Calculated properties

| formula | symmetry | case | method | remark | result |
|---|---|---|---|---|---|
| beta-CSi | - | Co-for-Si substitution, net spin 1 μB at charge 0 and 2 μB at charge -1, in a metastable form at charge -1 | HISS | - | ΔQ (0/-1) 0.81 amu^½ Å; max. atomic displacement, 0/-1 0.06 Å |
| zinc-blende GaAs | F-43m | Se on As's site next to interstitial H, net spin 0 μB at charge +2 and 1 μB at charge +1, in a metastable form at charge +1 | HISS | one charge is never the lowest (negative U); the pair isn't bound at some charges | ΔQ (+2/+1) 3.02 amu^½ Å; max. atomic displacement, +2/+1 0.21 Å |
| an As vacancy near the interface of Al2O3 on Ga-terminated GaAs(001) | - | 4.7 Å into the GaAs from interface 1, the upper cation-terminated (001) face of GaAs against Al2O3, at a site bonded to 4 Ga | HSE06 | one site in one model; the defect moves or rebonds away from this site; this method missed its lab check; includes rebonding | ΔQ (-1/-3) 14.9 amu^½ Å |
| tetragonal rutile O$_{2}$Sn | - | Os-for-Sn substitution, net spin 0 μB at charge +2 and 1 μB at charge +1, in a metastable form at charge +1 | DD-r²SCAN | a lower electronic state was found | ΔQ (+2/+1) 1.77 amu^½ Å; max. atomic displacement, +2/+1 0.11 Å |
| oxygen interstitial close to the amorphous Al$_{2}$O$_{3}$/amorphous InGa$_{3}$Zn$_{2}$O$_{8}$ interface | - | 3.6 Å into the amorphous Al2O3 from interface 1, bonded to 1 Al + 1 O at charge +1, bonded to 4 Al at charge -2 | HSE06 | one site in one model; this method missed its lab check; includes rebonding | ΔQ (0/-2) 14.3 amu^½ Å |
| MgO | - | Ag-for-Mg substitution, net spin 1 μB at charge 0 and 0 μB at charge -1 | DD-r²SCAN | - | ΔQ (0/-1) 1.48 amu^½ Å; max. atomic displacement, 0/-1 0.14 Å |
| HfZrO4 | Pc | F on O's site next to interstitial H, on the O site with 1 Hf + 2 Zr neighbours at a mean 2.11 Å, net spin 1 μB at charge +1 and 0 μB at charge 0, in a metastable form at charge 0 | HSE06 | one charge is never the lowest (negative U) | ΔQ (+1/0) 4.59 amu^½ Å; max. atomic displacement, +1/0 0.47 Å |
| sapphire (Al$_{2}$O$_{3}$) | - | Be-for-Al substitution, net spin 2 μB at charge +1 and 1 μB at charge 0 | HSE06 | - | ΔQ (+1/0) 1.49 amu^½ Å; max. atomic displacement, +1/0 0.14 Å |
| monoclinic HfO$_{2}$ | #14 | Fe in an interstitial position, net spin 4 μB at charge +2 and 3 μB at charge +1 | HISS | - | ΔQ (+2/+1) 2.11 amu^½ Å; max. atomic displacement, +2/+1 0.12 Å |
| monoclinic Ga$_{2}$O$_{3}$ | - | Sb-for-Ga substitution, on the Ga site with 6 O neighbours at a mean 2.00 Å, net spin 0 μB at charge +2 and 1 μB at charge +1 | r2SCAN | one charge is never the lowest (negative U) | ΔQ (+2/+1) 1.71 amu^½ Å; max. atomic displacement, +2/+1 0.13 Å |
| O_i near a-Al$_{2}$O$_{3}$ on β-Ga$_{2}$O$_{3}$($\bar{2}$01) | - | 4.2 Å into the β-Ga2O3 from interface 1, bonded to 2 O at charge +2, bonded to 3 Ga at charge -2 | HSE06 | one site in one model; not converged with the cell's size; this method missed its lab check; includes rebonding | ΔQ (0/-2) 9.0 amu^½ Å |
| AlN | - | complex of a Si-for-Al substitution and an Al vacancy, net spin 2 μB at charge +2 and 3 μB at charge +1, in a metastable form at charge +2 | DD-r²SCAN | may be a broken-symmetry spin state; the spin is unsure; the pair isn't bound at some charges | ΔQ (+2/+1) 1.25 amu^½ Å; max. atomic displacement, +2/+1 0.13 Å |
| HfSiO4 | I41/amd | Cu on Hf's site, net spin 3 μB at charge 0 and 2 μB at charge -1 | HSE06 | the same atoms are lower as another defect; the spin is unsure | ΔQ (0/-1) 2.50 amu^½ Å; max. atomic displacement, 0/-1 0.13 Å |
| BN | #216 | Cu-for-B substitution, net spin 3 μB at charge +1 and 2 μB at charge 0 | HISS | - | ΔQ (+1/0) 0.66 amu^½ Å; max. atomic displacement, +1/0 0.05 Å |
| hexagonal La$_{2}$O$_{3}$ | - | C-for-La substitution, net spin 2 μB at charge -3 and 1 μB at charge -4 | HSE06 | the same atoms are lower as another defect | ΔQ (-3/-4) 3.30 amu^½ Å; max. atomic displacement, -3/-4 0.16 Å |
| alpha-quartz SiO2 | P3221 | F on O's site next to S on O's site, net spin 1 μB at charge 0 and 0 μB at charge -1, in a metastable form at charge -1 | HSE06 | one charge is never the lowest (negative U) | ΔQ (0/-1) 7.93 amu^½ Å; max. atomic displacement, 0/-1 0.61 Å |
| wurtzite GaN | P63mc | Sc on Ga's site next to interstitial N, net spin 2 μB at charge +1 and 1 μB at charge 0 | r2SCAN | - | ΔQ (+1/0) 2.40 amu^½ Å; max. atomic displacement, +1/0 0.23 Å |
| Si | - | complex of a substitutional Bi dopant and Ni in an interstitial position, net spin 0 μB at charge +1 and 1 μB at charge 0 | DD-r²SCAN | the pair isn't bound at some charges | ΔQ (+1/0) 0.57 amu^½ Å; max. atomic displacement, +1/0 0.05 Å |
| c-In$_{2}$O$_{3}$ | - | complex of an In vacancy and an O vacancy, on the In site with 6 O neighbours at a mean 2.19 Å, net spin 1 μB at charge 0 and 0 μB at charge -1 | DD-r²SCAN | one charge is never the lowest (negative U) | ΔQ (0/-1) 3.27 amu^½ Å; max. atomic displacement, 0/-1 0.17 Å |
| cuprite Cu$_{2}$O | - | Cl-for-O substitution, net spin 0 μB at charge +1 and 1 μB at charge 0 | HSE06 | it has rearranged away from the named sites; one charge is never the lowest (negative U) | ΔQ (+1/0) 16.79 amu^½ Å; max. atomic displacement, +1/0 1.17 Å |
| Ge | - | substitutional Pd dopant, net spin 1 μB at charge +1 and 0 μB at charge 0 | HISS | the spin is unsure | ΔQ (+1/0) 2.87 amu^½ Å; max. atomic displacement, +1/0 0.11 Å |
| rutile GeO$_{2}$ | - | Cr-for-Ge substitution, net spin 2 μB at charge 0 and 3 μB at charge -1 | DD-r²SCAN | - | ΔQ (0/-1) 0.91 amu^½ Å; max. atomic displacement, 0/-1 0.07 Å |
| 2H-S$_{2}$W | #194 | H in an interstitial position, net spin 1 μB at charge 0 and 0 μB at charge -1 | HSE06 | - | ΔQ (0/-1) 1.47 amu^½ Å; max. atomic displacement, 0/-1 0.22 Å |
| antiferrodistortive O$_{3}$SrTi | - | Ru-for-Ti substitution, net spin 3 μB at charge +1 and 2 μB at charge 0 | HISS | depends on the cell's size; may include a distortion of the host itself | ΔQ (+1/0) 1.43 amu^½ Å; max. atomic displacement, +1/0 0.10 Å |